When S₂V (space group R3̄m, no. 166) is calculated with r2SCAN+D3(BJ), the lattice constant a is 3.234 Å, the lattice constant c is 17.70 Å, the density is 3.576 g/cm³, the mean distance to the nearest neighbour is 2.351 Å, the shortest distance from V to its first shell of neighbours is 2.351 Å and the longest distance from V to its first shell of neighbours is 2.351 Å.
We ran PBEsol on HfPdNi2Ge2 (space group P4mm) (+2% biaxial strain in the (001) plane) and found that its mean in-plane stress, positive in tension is 2.513 GPa.
We ran PET-OMAD-S (machine-learned potential) on AlB₂InN₄ (space group I4̄2m, no. 121) and found that its shear modulus (Hill average) is 141.8 GPa, its Young's modulus (Hill average) is 353.3 GPa, its elastic constant C11 is 346.3 GPa, its elastic constant C12 is 169.1 GPa, its elastic constant C13 is 152.6 GPa and its elastic constant C33 is 452.5 GPa.
We ran r2SCAN on AsGa₂In₂N₃ (space group Pmm2, no. 25) (biaxial ε∥ = +2.4%, (010) plane) and found that its longest distance from N to its first shell of neighbours is 2.195 Å and its strain normal to the (010) plane is -1.603 %.
We ran r2SCAN on InO₆ScZn₃ (space group R3m, no. 160) (at 2 GPa) and found that its lattice constant a is 3.344 Å, its lattice constant c is 41.69 Å, its density is 5.575 g/cm³, its mean distance to the nearest neighbour is 1.981 Å, its shortest distance from O to its first shell of neighbours is 1.931 Å and its longest distance from O to its first shell of neighbours is 2.192 Å.
When NbNi₂ (space group Cmcm, no. 63) is calculated with BEEF-vdW (remark: doubtful: it includes the strain energy of another functional's geometry), the formation energy is -0.24 eV per atom.
We ran optB86b-vdW on Ag₂Ga₂Mg₂S₃Se₃ (space group P1, no. 1) and found that its volume is 23.7 Å³ per atom.
When In₃Pd₃Pt₃Sc₂Zr (space group Imm2, no. 44) (biaxial ε∥ = +1%, (100) plane) is calculated with PBEsol, the density of states within about 0.4 eV of the Fermi level is 0.519 states/eV per atom, the energy relative to the unstrained cell is 2.430 meV/atom and the mean in-plane stress, positive in tension is 2.185 GPa.
When CrNbO₆Sr₂ (space group C2/m, no. 12) (at 2 GPa) is calculated with r2SCAN (remark: not the ground state), the lowest optical phonon at the zone centre (negative if imaginary) is 36.33 cm⁻¹.
We ran EAM (force field) on Ni₅Ta (space group F4̄3m, no. 216) (+2.4% uniaxial deformation along [111]) and found that its volume is 12.0 Å³ per atom.
We ran evGW0@r2SCAN on Al3NAs2 (space group I-4m2) (+4.5% biaxial strain in the (001) plane) and found that its calculated band gap is 1.85 eV.
We ran CAM-B3LYP on Sr2Al3Ga5S14 (space group P1) and found that its calculated band gap is 6.04 eV.